Calculated properties

Q: What does r2SCAN give for Ta3Os (P4/nmm)?
A: The modulus of elasticity in shear is 107 GPa and the Young's modulus E is 283 GPa.

Task: estimate the r2SCAN result for Ti9Hg2B16 (P-3m1).
Answer: mass density 6.36 g cm⁻³, decomposition energy (negative if stable) 7 meV/atom, cohesive energy (E_coh) 6.26 eV atom⁻¹ and N(E_F) 0.15 per eV per atom

Task: estimate the r2SCAN result for TaSi4 (C222).
Answer: net spin moment 0.00 μB per atom

Q: What does r2SCAN+rVV10 give for Rb2CdO2 (Pbcn)?
A: The net spin moment is 0.00 μB per atom.

Q: What does BEEF-vdW give for the He_i defect in FePtP6 (C2/m)?
A: The He-induced change in net cell magnetic moment (one atom added) is 0.00 μ_B.

Task: estimate the r2SCAN result for pyrochlore lutetium titanate.
Answer: net spin moment 0.00 μB per atom

Q: What does r2SCAN give for Ti8N7 (P4332)?
A: The modulus of elasticity in shear is 170 GPa and the Young's modulus E is 416 GPa.

Task: estimate the r2SCAN+rVV10 result for Cu(BF4)F2 (P21/c).
Answer: mass density 3.52 g cm⁻³, decomposition energy (negative if stable) 30 meV/atom and cohesive energy (E_coh) 4.30 eV atom⁻¹

Q: What does r2SCAN give for MgPt2Al2(11-20) (P-3m1)?
A: The E_surf is 1.29 J/m².

Task: estimate the the study of a defect (r2SCAN, against HSE06's band edges) result for the H_i defect in NaGa3O5 (C2/m).
Answer: defect formation energy for a midgap Fermi level, minimized over the allowed atomic chemical potentials 0.78 eV

Task: estimate the HSE06 result for ordered Sn0.5Ge0.5O2 (Cmmm).
Answer: formation energy from the elements -1.64 eV atom⁻¹

Q: What does PBEsol give for Ba5Ge3 (P4/ncc)?
A: The mass density is 5.21 g cm⁻³, the decomposition energy (negative if stable) is 18 meV/atom and the N(E_F) is 0.39 per eV per atom.

Task: estimate the r2SCAN result for VW4Bi (P4/nmm).
Answer: bulk elastic modulus 100 GPa

Task: estimate the r2SCAN result for V17S32 (C2/m).
Answer: net spin moment 0.43 μB per atom

Q: What does r2SCAN give for Mg4Sc5Hf3N12 (C2/m)?
A: The mass density is 6.36 g cm⁻³, the decomposition energy (negative if stable) is 79 meV/atom, the cohesive energy (E_coh) is 6.06 eV atom⁻¹ and the N(E_F) is 0.26 per eV per atom.

Q: What does r2SCAN give for Ti2NiPt (P21/m) (no spin)?
A: The formation energy from the elements is -0.70 eV atom⁻¹.